Formula & Symmetry & Theory & Energy of mixing ΔE$_{mix}$ (reference states: HfTi$_3$O$_8$ and HfZr$_3$O$_8$, both in space group C2/m) [meV atom⁻¹] \\
\hline
HfZrTi2O8 & P-1 & PBEsol & 7.821 \\
Hf1 O8 Ti1 Zr2 & P$\bar{1}$, #2 & SevenNet-l3i5+D3(BJ) (machine-learned potential) & 12.60 \\